Computed values

- Si(001) slab with an additional 2 Cl and 1 O (model 172831): PBEsol energy change from the start -0.17 eV